Simulation summary

SbCl4F [I4/m]
functional: optB86b-vdW
binding energy of chains: 148 meV/Å
free chain's energy above the lowest solid: 166 meV/Å